Computed values

Within rVV10, a substitutional germanium impurity at the tellurium site in 2H-tungsten(IV) telluride (1 in 16) is found to have a substitutional energy of 1.50 eV. A (001)-oriented surface of Al8CoCu2 (#12) (5.0 Å film) was studied in DFT-HSE06, where its work function equals 4.10 eV. Within r2SCAN+SOC, a (100)-oriented surface of Cl4Cs2I2Nb (#139) (15.4 Å film) is found to have an electronic density of states near the Fermi level (within about 0.2 eV) of 1.034 states/eV per atom. A slab model of the (100) surface of Pd3Pt2Zn2 (about 13 Å thick (on the ordered crystal's own axes), with Ni for the outermost Pd) was studied in DFT-PBEsol (remark: doubtful: the average over energy may be far from the value at the Fermi level itself, and can even change the other way), where its electronic density of states near the Fermi level (within about 0.2 eV) equals 0.876 states/eV per atom.